Computed values

The (100) surface of Y2Co2Zn (Immm) (6.1 Å film) was studied in N12, where its density of states N(E) averaged over approximately E_F ± 0.2 eV equals 1.026 states/eV per atom. Within HSE06, an orthorhombic ordered Cd0.5Zn0.5Se(100) slab (Pmn21) (slab thickness = 6.2 Å) is found to have a VBM depth below vacuum of 6.45 eV. orthorhombic MgS (Cmc21) was studied in TASK, where its orientationally averaged effective hole mass (harmonic average) equals 0.875 m_0. Ni substituting for Pd in rhombohedral La2FePdO6 (R-3) (substituted fraction x = 1/4) was studied in PBEsol (remark: not the ground state; doubtful), where its substitution energy E_sub equals -1.28 eV. tetragonal Cu3In (I4/mmm) was studied in mBEEF (remark: doubtful: it includes the strain energy of another functional's geometry), where its formation energy per atom equals -0.01 eV atom⁻¹. a tetragonal ScMnSi(100) slab (P4/nmm) (slab thickness = 9.4 Å) was studied in r2SCAN (remark: doubtful), where its work function φ equals 3.79 eV. cubic Ti6Al2C (Fm-3m) was studied in PBEsol, where its V/N equals 15.1 A^3/atom. Within HSE06, the (110) surface of Pd2AgSb (Fm-3m) (9.1 Å film) is found to have a calculated bandgap energy of 0.00 eV. Within r2SCAN, Au5Cu (Cmmm) is found to have a V/N of 16.6 A^3/atom. monoclinic Al3InGa2Te6 (Cm) was studied in LDA, where its calculated bandgap energy equals 0.00 eV. monoclinic SrCa2V2O8 (C2/m) was studied in PBEsol, where its formation energy per atom equals -2.86 eV atom⁻¹. Within r2SCAN, an orthorhombic MgPdGa(100) slab (Pnma) (slab thickness = 5.8 Å) is found to have a density of states N(E) averaged over approximately E_F ± 0.2 eV of 0.451 states/eV per atom. Gd substituting for La (site 2 of 2) in tetragonal La3Y12Sc (P4/mmm) (substituted fraction x = 1/6) was studied in PET-OMat-S (machine-learned potential), where its substitution energy E_sub equals -0.04 eV. Sb substituting for Sn (site 1 of 2) in MgSnO2 (Pmm2) (1 in 6) was studied in vdW-DF3-opt1 (remark: doubtful: it includes the strain energy of another functional's geometry), where its substitution energy E_sub equals 1.44 eV. Within BEEF-vdW, W substituting for Hf in tetragonal Mg2HfIn (P4/mmm) (substituted fraction x = 1/8) is found to have a density of states N(E) averaged over approximately E_F ± 0.4 eV of 0.454 states/eV per atom. Within PBEsol, the (010) surface of Nb2WRuO8 (Cmmm) (6.9 Å film) is found to have a surface energy γ of 1.20 J m-2.